{"formula": "normal C–C bond with one extra S close to the SiO₂/4H-SiC interface on the polar faces (model 4)", "case": "1.1 Å into the 4H-SiC from interface 1, the Si face, (0001), of 4H-SiC against SiO2", "xc": "HISS", "remark": "one site in one model; shallow levels aren't counted; the defect moves or rebonds away from this site", "stable charge state at the VBM of 4H-SiC [e]": 2, "q at EF = E_CBM (4H-SiC) [e]": 0.00}